First-principles data

β-Si3N4(0001) with 6.0 NH2 and 6.0 NH per nm², surface N atom (bonded to H and Si, and to Si of the adsorbate; donating an H bond to N; level with the adsorbate-free surface's top heavy atom) beside the adsorbed product of the step N-SiH2Cl* + H → N-SiHCl* + H2 (earlier: SiH2Cl2 binds at N-H and loses Cl as HCl), coverage 0.67 per nm² by r²SCAN on r²SCAN+rVV10 geometries (remark: the product may have lower forms) => ground-state Bader charge of N -2.02 e, net Bader charge of the core-ionized nitrogen atom, core-hole charge included -1.61 e